Within transition-state theory on rev-vdW-DF2//r2SCAN+rVV10, the reaction HfCp(NMe2)3 → C11H22HfN3* + H* (by C-H scission; HfCp(NMe2)3 = (cyclopentadienyl)tris(dimethylamido)hafnium) at a full inhibitor layer of HCOOH (bound by HCOOH → CHO2* + ½ H2; 7.4 per nm²) on bare W(110) (1.48 nm² cell, gas at 10 Pa) (remark: not checked against measurements; the inhibitors move aside, over an unknown barrier; with estimated vibrations) is found to have an activation energy for reaction out of the adsorbed state from the Arrhenius equation at 250 °C of 1.26 eV, a log10(k/s⁻¹) from the adsorbed state at 250 °C of 0.9, a log10 of the reverse rate constant in s⁻¹ at 250 °C of 7.6 and a log10 of the reactive sticking coefficient at 250 °C of -15.6.
Within transition-state theory on HSE06-D3(BJ)//r2SCAN+rVV10, the reaction NH2* + CF3COOH → O2CCF3* + NH3 on a-Si3N4 with 4.3 NH2/nm² and 4.3 NH/nm² (1.16 nm² slab cell, gas phase at 10 Pa) (remark: r2SCAN+rVV10 missed its lab check on sticking probabilities; its edge-sharing tetrahedra may be unusually reactive; one patch of a glass that a learned potential made; the slab has a lower form) is found to have an activation energy for reaction out of the adsorbed state from the Arrhenius equation at 250 °C of 0.69 eV, a log10(k/s⁻¹) from the adsorbed state at 250 °C of 5.9, a log10 of the reverse rate constant in s⁻¹ at 250 °C of 2.1 and a log10 of the reactive sticking coefficient at 250 °C of -3.3.
The reaction Mo(MeCp)(CO)2(NO) → O* + C8H7MoNO2* (Mo(MeCp)(CO)2(NO) = dicarbonyl(methylcyclopentadienyl)(nitrosyl)molybdenum) at a full inhibitor layer of bis(dimethylamino)dimethylsilane (bound by SiMe2(NMe2)2 → SiC4H12N* + C2H6N*; 1.1 per nm²), less one molecule per cell, on clean TiN(100) surface (1.78 nm² slab cell, gas phase at 10 Pa) was studied in transition-state theory on rev-vdW-DF2//r2SCAN+rVV10 (remark: not checked against measurements; an unconfirmed saddle; its electronic state is in doubt; with estimated vibrations), where its activation energy for reaction out of the adsorbed state from the Arrhenius equation at 250 °C equals 0.64 eV, its log10(k/s⁻¹) from the adsorbed state at 250 °C equals 7.0, its log10 of the reverse rate constant in s⁻¹ at 250 °C equals 3.6 and its log10 of the reactive sticking coefficient at 250 °C equals 0.0.
Within transition-state theory on r2SCAN+rVV10, the reaction SiH3Cl → SiH3* + Cl* on dried amorphous SiO2 surface exposing strained Si sites (free OH density 1.4 nm⁻²) (1.45 nm² slab cell, gas phase at 10 Pa) (remark: this method missed its lab check on sticking probabilities; one patch of a glass that a learned potential made; the slab has a lower form) is found to have an activation energy for reaction out of the adsorbed state from the Arrhenius equation at 250 °C of 0.62 eV, a log10 of the first-order pre-exponential factor for reaction of the adsorbed species in s⁻¹ at 250 °C of 11.9, a log10(k/s⁻¹) from the adsorbed state at 250 °C of 6.0, a log10 of the reverse rate constant in s⁻¹ at 250 °C of -17.5 and a log10 of the reactive sticking coefficient at 250 °C of -6.2.
Within transition-state theory on rev-vdW-DF2//r2SCAN+rVV10, the reaction [C2H3O2]* + HfCp2Me2 → Me* + [C2H3O2]Hf(C5H5)2Me* (HfCp2Me2 = bis(cyclopentadienyl)dimethylhafnium) at a full inhibitor layer of acetic acid (bound by AcOH + OH* → C2H3O2* + H2O; 6.7 per nm²) on amorphous HfO2 with 6.7 OH per nm² (1.19 nm² cell, gas at 10 Pa) (remark: not checked against measurements; from a constrained structure, not a true saddle; one patch of a glass that a learned potential made; with estimated vibrations) is found to have an activation energy for reaction out of the adsorbed state from the Arrhenius equation at 250 °C of 1.85 eV, a log10(k/s⁻¹) from the adsorbed state at 250 °C of -6.5, a log10 of the reverse rate constant in s⁻¹ at 250 °C of 11.6 and a log10(forward TOF / s⁻¹) at 250 °C, without the back reaction of -14.5.
The reaction GaMe3 → C3H8Ga* + H* (by C-H scission; GaMe3 = trimethylgallium) at a full inhibitor layer of butanethiol (bound by BuSH → C4H9S* + ½ H2; 5.9 per nm²) on bare molybdenum(110) (1.54 nm² slab cell, gas phase at 10 Pa) was studied in transition-state theory on r2SCAN+rVV10 (remark: not checked against measurements; an unconfirmed saddle; with estimated vibrations), where its activation energy for reaction out of the adsorbed state from the Arrhenius equation at 250 °C equals 2.24 eV, its log10 of the first-order pre-exponential factor for reaction of the adsorbed species in s⁻¹ at 250 °C equals 10.9, its log10(k/s⁻¹) from the adsorbed state at 250 °C equals -10.7, its log10 of the reverse rate constant in s⁻¹ at 250 °C equals 3.2 and its log10 of the reactive sticking coefficient at 250 °C equals -23.9.
The reaction O-H* + WF6 → O-WF5* + HF at a full inhibitor layer of bis(dimethylamino)dimethylsilane (bound by SiMe2(NMe2)2 + H* → SiC4H12N* + C2H7N; 1.8 per nm²), less one molecule per cell, on amorphous Al2O3 with 7.2 OH per nm² (1.11 nm² cell, gas at 10 Pa) was studied in transition-state theory on optB88-vdW//r2SCAN+rVV10 (remark: not checked against measurements; one patch of a glass that a learned potential made; the slab has a lower form; with estimated vibrations), where its activation energy for reaction out of the adsorbed state from the Arrhenius equation at 400 °C equals 0.68 eV, its log10(k/s⁻¹) from the adsorbed state at 400 °C equals 8.2 and its log10 of the reactive sticking coefficient at 400 °C equals -3.1.
Within transition-state theory on rev-vdW-DF2//r2SCAN+rVV10, the reaction HfCp(NMe2)3 → C11H22HfN3* + H* (by C-H scission; HfCp(NMe2)3 = (cyclopentadienyl)tris(dimethylamido)hafnium) at a full inhibitor layer of iodoethane (bound by EtI → C2H4* + I* + ½ H2; 2.5 per nm²), less one molecule per cell, on bare ruthenium(0001) (1.57 nm² slab cell, gas phase at 10 Pa) (remark: not checked against measurements; with estimated vibrations) is found to have an activation energy for reaction out of the adsorbed state from the Arrhenius equation at 250 °C of 0.96 eV, a log10(k/s⁻¹) from the adsorbed state at 250 °C of 3.9, a log10 of the reverse rate constant in s⁻¹ at 250 °C of 7.4 and a log10 of the reactive sticking coefficient at 250 °C of -1.9.
Within transition-state theory on r2SCAN+rVV10, the reaction N-H* + HfCpCl3 → N-Hf(C5H5)Cl2* + HCl (HfCpCl3 = trichloro(cyclopentadienyl)hafnium) on AlN(0001), with NH2 on three in four of the top Al atoms and NH3 on the rest (1.00 nm² cell, gas at 10 Pa) (remark: this method missed its lab check on sticking probabilities; the polar slab has an unscreened field) is found to have an activation energy for reaction out of the adsorbed state from the Arrhenius equation at 250 °C of 1.03 eV, a log10 of the first-order pre-exponential factor for reaction of the adsorbed species in s⁻¹ at 250 °C of 10.5, a log10(k/s⁻¹) from the adsorbed state at 250 °C of 0.6 and a log10 of the reactive sticking coefficient at 250 °C of -11.7.
The reaction pyridine → C5H4N* + H* (by C-H scission) on Cu2O(100) with 5.6 bridging OH per nm² (a model of copper's native oxide) (1.43 nm² cell, gas at 10 Pa) was studied in transition-state theory on optB88-vdW//r2SCAN+rVV10 (remark: r2SCAN+rVV10 missed its lab check on sticking probabilities), where its activation energy for reaction out of the adsorbed state from the Arrhenius equation at 250 °C equals 1.55 eV, its log10(k/s⁻¹) from the adsorbed state at 250 °C equals -2.2, its log10 of the reverse rate constant in s⁻¹ at 250 °C equals 1.8 and its log10(forward TOF / s⁻¹) at 250 °C, without the back reaction equals -7.6.